Sc5TiIn6 intermetallic in Immm was studied in r²SCAN, where its elastic stiffness constant C44 equals 63.3 GPa, its elastic stiffness constant C55 equals 36.6 GPa and its elastic stiffness constant C66 equals 62.9 GPa.